Q: What does r²SCAN give for the (001) surface plane of tantalum tungsten carbide Ta2WC3 [I4/mmm, #139] (13.2 Å film)?
A: The surface energy γ is 1.3 J/m².

Q: What does BEEF-vdW give for a platinum atom occupying a cobalt lattice site in Ti4CoAl3 intermetallic [Cm, #8] (1 in 5) (remark: doubtful: it includes the strain energy of another functional's geometry)?
A: The substitutional energy is -1.2 eV.

Task: estimate the HSE result for neutral iridium on the zinc site in Y2Ir3Zn intermetallic [R-3m, #166] (24-atom cell, from the pure elements) (remark: doubtful: it includes the strain energy of another functional's geometry).
Answer: E_form -0.5 eV

Task: estimate the r²SCAN result for the Pb2Sn2S3Te (100) surface [P-1, #2] (20.7 Å film) (remark: doubtful: the cells may differ in a second way, such as a distortion that only some of them made, so their differences needn't come from the stated change).
Answer: mean nearest-neighbor separation 2.794 angstrom

Q: What does GGA-PBEsol give for the (110) surface plane of chromium tantalum carbide CrTaC2 [P4/mmm, #123] (6.5 Å film)?
A: The work function is 4.0 eV.

Q: What does r2SCAN+D3(BJ) give for the (100) surface of WZnAl2 [I-4m2] (3.7 Å film)?
A: The work function is 4.0 eV.

Q: What does r2SCAN+SOC give for Pd2Bi intermetallic [P-62m, #189]?
A: The theoretical electronic band gap is 0.0 eV.
As measured, Pd2Bi (B8_1, P63/mmc) has a band gap of 0 eV (a metal, no gap).

Q: What does SevenNet-l3i5 (machine-learned potential) give for a neutral Rb-on-Na antisite in RbNaCuP [P21/m] (32-atom cell, from the pure elements) (remark: doubtful: it relaxed to a cell whose proportions differ from the given one's by over 8%)?
A: The E_form is 0.3 eV.